Calculated properties

At the r²SCAN level, Cu2CdSnSe2S2 in Fmm2 shows a gap slope with pressure of 30.1 meV/GPa, a calculated gap slope with log volume of -1.97 eV, a calculated least direct gap slope with log volume of -1.97 eV and a hydrostatic bulk modulus of 65.6 GPa.
According to r2SCAN+rVV10, AlGaSe4Sr in P4/nbm, tetragonal has a gap slope with pressure of -6.4 meV/GPa, a calculated gap slope with log volume of 0.23 eV, a calculated least direct gap slope with log volume of -0.46 eV and a hydrostatic bulk modulus of 35.2 GPa.
At the r²SCAN level, BaCr10S16 in P-1 shows a gap slope with pressure of -33.1 meV/GPa, a calculated gap slope with log volume of 1.98 eV, a log moment slope with log volume of 0.32 and a hydrostatic bulk modulus of 59.8 GPa.
At the r2SCAN+U+rVV10 level, CrF4 in C2/c, monoclinic shows a gap slope with pressure of -9.8 meV/GPa, a calculated gap slope with log volume of 0.23 eV, a calculated least direct gap slope with log volume of 0.31 eV, a log moment slope with log volume of 0.03 and a hydrostatic bulk modulus of 23.6 GPa.
At the r2SCAN+U+rVV10 level, AuTiF6 in P-1 shows a gap slope with pressure of -3.7 meV/GPa, a calculated gap slope with log volume of 0.11 eV, a calculated least direct gap slope with log volume of 0.08 eV, a log moment slope with log volume of 0.00 and a hydrostatic bulk modulus of 28.9 GPa.
At the r²SCAN level, wurtzite-stannite Cu2HgS4Si shows a gap slope with pressure of 45.3 meV/GPa, a calculated gap slope with log volume of -3.59 eV, a calculated least direct gap slope with log volume of -3.59 eV and a hydrostatic bulk modulus of 79.3 GPa.
According to r²SCAN, LiBa2Fe2N3 in C2/c has a gap slope with pressure of -11.9 meV/GPa, a calculated gap slope with log volume of 0.81 eV, a calculated least direct gap slope with log volume of 0.79 eV, a log moment slope with log volume of 0.66 and a hydrostatic bulk modulus of 68.1 GPa.
According to r²SCAN, Sr3Tc2O7 in I4/mmm has a gap slope with pressure of -12.3 meV/GPa, a calculated gap slope with log volume of 1.93 eV, a log moment slope with log volume of 0.53 and a hydrostatic bulk modulus of 157 GPa.
According to r²SCAN, MoO9Sc2Sr3 in C2/m, monoclinic has a gap slope with pressure of -1.0 meV/GPa, a calculated gap slope with log volume of 0.15 eV, a calculated least direct gap slope with log volume of -0.04 eV and a hydrostatic bulk modulus of 148 GPa.
According to r2SCAN+U, InMnO3 in P-1, triclinic has a gap slope with pressure of -11.7 meV/GPa, a calculated gap slope with log volume of 1.87 eV, a calculated least direct gap slope with log volume of 1.45 eV, a log moment slope with log volume of 0.26 and a hydrostatic bulk modulus of 160 GPa.
According to r²SCAN, Ba2MoO5 in P1, triclinic has a gap slope with pressure of -73.1 meV/GPa, a calculated gap slope with log volume of 3.13 eV, a calculated least direct gap slope with log volume of 3.49 eV and a hydrostatic bulk modulus of 42.8 GPa.
According to r2SCAN+rVV10, C9H11ClCu2O10 in Cmcm, orthorhombic has a gap slope with pressure of 63.0 meV/GPa, a calculated gap slope with log volume of -1.20 eV, a calculated least direct gap slope with log volume of -1.20 eV, a log moment slope with log volume of -0.04 and a hydrostatic bulk modulus of 19.0 GPa.